DFT results

Crystal & Space group & System & Method & Volume [Å³/atom] \\
\hline
Ta3Ir2Co6Al & Cm & at 3 GPa & DFT-PBEsol & 12.8 \\